Computed values

With r2SCAN+SOC, we obtain for a (110)-oriented surface of tetragonal HfNb2CN2 (space group I4mm) (6.7 Å thick film) a near-Fermi-level density of states (DOS, window half-width ≈ 0.2 eV) of 0.343 states/eV per atom.
With PBEsol, we obtain for a (001)-oriented surface of orthorhombic Ni3Al (space group Pmmn) (4.3 Å thick film) a near-Fermi-level density of states (DOS, window half-width ≈ 0.2 eV) of 1.371 states/eV per atom.
With TM, we obtain for the (110) surface of Ta4NbW (space group P4/mmm) (9.2 Å film) (remark: doubtful) a near-Fermi-level density of states (DOS, window half-width ≈ 0.2 eV) of 1.065 states/eV per atom.
Calculations on monoclinic Li3OsO4 (space group C2/m) with N12 (remark: not the ground state) yield a near-Fermi-level density of states (DOS, window half-width ≈ 0.2 eV) of 0.364 states/eV per atom, a spin polarization near the Fermi level of 63.17 % and a maximum atom-resolved spin moment of 1.399 μ_B.
With r2SCAN+SOC, we obtain for the (001) surface of NbPtGe (space group Pnma) (3.7 Å film) a near-Fermi-level density of states (DOS, window half-width ≈ 0.2 eV) of 0.743 states/eV per atom.
Calculations on tetragonal MnCo5Ga4 (space group P4/mmm) with PBEsol yield a near-Fermi-level density of states (DOS, window half-width ≈ 0.2 eV) of 0.592 states/eV per atom, a spin polarization near the Fermi level of 43.31 % and a maximum atom-resolved spin moment of 2.783 μ_B.
Calculations on a (100)-oriented surface of tetragonal Ti6IrCo (space group I4/mmm) (10.6 Å thick film) with r2SCAN (remark: doubtful) yield a near-Fermi-level density of states (DOS, window half-width ≈ 0.2 eV) of 0.851 states/eV per atom, a spin polarization near the Fermi level of 11.80 % and a maximum atom-resolved spin moment of 1.453 μ_B.
Calculations on the (100) surface of YAgSi (space group Pnma) (14.1 Å film) with PBEsol yield a near-Fermi-level density of states (DOS, window half-width ≈ 0.2 eV) of 0.388 states/eV per atom.